{"compound": "Ba5Nb2O9(O2)", "space_group": "C2/c", "system": "(001) surface", "method": "DFT-r2SCAN", "ionisation energy [eV]": 2.84}